Formula & Symmetry & Case & Theory & Electron deformation potential [eV] \\
\hline
AgCuCdSiTe4 & I-4 & - & strained cells' levels (r2SCAN, without spin-orbit coupling) & 5.9 \\
InAgS$_{2}$ & Pna2$_{1}$, orthorhombic & temperature: 600, bands: hse06, carriers: electrons, doping: 19 & strained cells' levels (r2SCAN, without spin-orbit coupling) & 4.1 \\
Zn$_{2}$MgS$_{3}$ & Cmc2$_{1}$, orthorhombic & - & strained cells' levels (r2SCAN, without spin-orbit coupling) & 5.6 \\
HgMgTe$_{2}$ & I$\bar{4}$2d, tetragonal & temperature: 600, bands: hse06, carriers: electrons, doping: 19 & strained cells' levels (r2SCAN, without spin-orbit coupling) & 4.3 \\
MgAg$_{2}$GeO$_{4}$ & I$\bar{4}$, tetragonal & - & strained cells' levels (r2SCAN, without spin-orbit coupling) & 2.4 \\
ZnCu$_{2}$GeTe$_{2}$S$_{2}$ & C2, monoclinic & - & strained cells' levels (r2SCAN, without spin-orbit coupling) & 5.4 \\
Mg2GaSbO6 & R3 & - & strained cells' levels (r2SCAN, without spin-orbit coupling) & 7.2 \\
ZnBeO2 & I-42d & temperature: 300, bands: hse06, carriers: electrons, doping: 18 & strained cells' levels (r2SCAN, without spin-orbit coupling) & 4.6 \\
As2Se3 & Pnma & - & strained cells' levels (r2SCAN, without spin-orbit coupling) & 2.6 \\
Pb$_{2}$Sb$_{2}$Te$_{4}$S & P$\bar{3}$m1, trigonal & - & strained cells' levels (r2SCAN, without spin-orbit coupling) & 3.6 \\
chalcopyrite CuGaTe2 & I-42d & - & strained cells' levels (r2SCAN, without spin-orbit coupling) & 7.1 \\
Ag2BeSiTe4 & I-4, no. 82 & - & strained cells' levels (r2SCAN, without spin-orbit coupling) & 3.4 \\
CdAg$_{2}$SiTe$_{4}$ & I$\bar{4}$2m, tetragonal & - & strained cells' levels (r2SCAN, without spin-orbit coupling) & 5.3 \\
WCaO$_{4}$ & I4$_{1}$/a, tetragonal & - & strained cells' levels (r2SCAN, without spin-orbit coupling) & 1.1 \\
Cd$_{2}$MgO$_{3}$ & Cmc2$_{1}$, orthorhombic & - & strained cells' levels (r2SCAN, without spin-orbit coupling) & 1.2 \\
Cd$_{2}$TeSe & R3m, rhombohedral & - & strained cells' levels (r2SCAN, without spin-orbit coupling) & 3.9 \\
SbAs$_{3}$Te$_{6}$ & P2$_{1}$/m, monoclinic & - & strained cells' levels (r2SCAN, without spin-orbit coupling) & 2.3 \\
Bi2CdO2Se2 & P-4m2 & temperature: 900, bands: hse06, carriers: electrons, doping: 19 & strained cells' levels (r2SCAN, without spin-orbit coupling) & 1.9 \\
Zn$_{5}$Te$_{4}$S & I$\bar{4}$, tetragonal & temperature: 600, bands: hse06, carriers: electrons, doping: 19 & strained cells' levels (r2SCAN, without spin-orbit coupling) & 7.1 \\
Nb2Ni3Se8 & Pbam & temperature: 300, bands: hse06, carriers: electrons, doping: 19 & strained cells' levels (r2SCAN, without spin-orbit coupling) & 1.8 \\
BeCdSe$_{2}$ & Pna2$_{1}$, orthorhombic & - & strained cells' levels (r2SCAN, without spin-orbit coupling) & 5.0 \\
Y$_{6}$TeO$_{12}$ & R$\bar{3}$, rhombohedral & - & strained cells' levels (r2SCAN, without spin-orbit coupling) & 3.0 \\
Ga$_{2}$SbP & I$\bar{4}$2d, tetragonal & - & strained cells' levels (r2SCAN, without spin-orbit coupling) & 5.4 \\
sulvanite NbCu$_{3}$Te$_{4}$ & - & - & strained cells' levels (r2SCAN, without spin-orbit coupling) & 2.0 \\